Computed values

Task: estimate the r²SCAN result for monoclinic FeSiB in C2/m.
Answer: maximum on-site magnetic moment 1.08 Bohr magnetons, μ_0M_s 0.00 T, absolute spin polarisation at the Fermi level 0.00 % and ferromagnetic stabilization energy relative to the lowest competing magnetic order -43 meV per magnetic atom

Task: estimate the HSE06 result for rhombohedral AcAgO2 in R-3m.
Answer: calculated smallest valence-to-conduction band separation at the same k-point 4.17 eV

Task: estimate the r²SCAN result for ZrNi2 in Fd-3m.
Answer: ΔHf -0.4 eV atom⁻¹

Q: What does r²SCAN give for rhombohedral Ga4O5 in R-3m?
A: The magnetic moment is 0.0 μB per atom.

Q: What does r2SCAN+rVV10 give for orthorhombic Nb4P3N in Imm2?
A: The ρ is 6.83 g/cm^3, the E_hull (compound itself excluded from the hull) is 117 meV/atom, the cohesive energy per atom is 6.40 eV atom⁻¹ and the DOS at EF is 0.46 per eV per atom.

Q: What does r2SCAN+U give for rhombohedral ZnCo3Fe8O16 in R3m?
A: The ρ is 5.20 g/cm^3.

Q: What does r2SCAN+rVV10 give for triclinic TlIn3Al4Se8 in P-1 (remark: the crystal is unstable)?
A: The decomposition energy for Se(s) loss is 1.63 eV per Se atom.

Task: estimate the r2SCAN+rVV10 result for rhombohedral magnesium fluorosilicate (01-12) in R-3.
Answer: valence band maximum below the vacuum level 10.1 eV